First-principles data

formula, space group, case, theory, remark, result
alpha-Al2O3, R-3c, Si on Al's site next to Zn on Al's site, PBE0, -, "Eb (Si_Al⁺ + Zn_Al⁺ → (Si_Al–Zn_Al)²⁺, positive if bound) -0.15 eV; Eb (Si_Al⁺ + Zn_Al⁰ → (Si_Al–Zn_Al)⁺, positive if bound) 0.16 eV; Eb (Si_Al⁺ + Zn_Al⁻ → (Si_Al–Zn_Al)⁰, positive if bound) 0.62 eV; Eb (Si_Al⁻ + Zn_Al⁻ → (Si_Al–Zn_Al)²⁻, positive if bound) -0.05 eV"
zinc hexathiohypodiphosphate, "C2/m, no. 12", "As replacing S, site 8j at 0.25 0.33 0.25", r2SCAN+rVV10 with HSE06 band edges, further charges may be stable, (3+/0) defect level above the top of the valence band 0.64 eV; (3+/0) defect level below the bottom of the conduction band 2.54 eV; (0/−) defect level above the top of the valence band 1.23 eV; (0/−) defect level below the bottom of the conduction band 1.95 eV
brownmillerite Ca₂MnGaO₅, "Ima2, no. 46", -, r2SCAN, -, volume per atom 12.2 Å³ per atom
Si₂Se, "Cmcm, no. 63", P replacing Se, r2SCAN+rVV10 with HSE06 band edges, -, ZPL position for electron capture by a center of charge 0 0.26 eV; Franck–Condon shift for electron capture at charge 0 0.18 eV; mean phonon energy Eph for capture of an electron by the 0 charge state 35 meV; lower-bound Huang-Rhys factor for capture of an electron by the defect with charge 0 5.3; classical barrier height Eb for radiationless electron capture at defect charge 0 0.01 eV
ordered CuInSe₁.₅S₀.₅, "C2, no. 5", "F replacing Se, site 2a at 0 0.77 0", r2SCAN with HSE06 band edges, -, (+/0) defect level above the top of the valence band 0.87 eV; (+/0) defect level below the bottom of the conduction band 0.01 eV
SrCuSbOSe₂, "P2₁/m, no. 11", "H in an interstitial position, in the growth that favours it most", r2SCAN with HSE06 band edges, further charges may be stable, formation energy with the Fermi level at midgap 1.49 eV
calcium magnesium oxide Ca₃MgO₄, "Cmmm, no. 65", Li replacing Mg, r2SCAN with HSE06 band edges, further charges may be stable, number of unpaired electrons per defect of charge 0 1; number of unpaired electrons per defect of charge -1 0.00
calcium zinc arsenide CaZn₂As₂, "P3̄m1, no. 164", "antisite Zn on the Ca sublattice, in the growth that favours it most", r2SCAN with HSE06 band edges, -, formation energy with the Fermi level at midgap 0.57 eV
lanthanum magnesium oxide La₂MgO₄, "Cmce, no. 64", "(111) surface plane, top layer Mg₂O₂, then O, from the bulk band edges", r2SCAN, -, E_vac − E_VBM 5.30 eV
cubic perovskite strontium metasilicate, -, vacant Si site, HSE06, -, (+/0) defect level above the top of the valence band 0.60 eV; (+/0) defect level below the bottom of the conduction band 4.11 eV; (0/3−) defect level above the top of the valence band 1.14 eV; (0/3−) defect level below the bottom of the conduction band 3.58 eV; (3−/4−) defect level above the top of the valence band 1.36 eV; (3−/4−) defect level below the bottom of the conduction band 3.35 eV
parawollastonite (CaSiO3), P21/c, "(001) surface, ending in O over Ca and SiO", r2SCAN, -, "calculated Eg,surf 4.88 eV"
Sc3Co2Si3, Cmcm, "(010) surface, ending in 2 Sc over 2 Si", r2SCAN, -, Δz of surface Sc (positive away from the slab center) -0.14 Å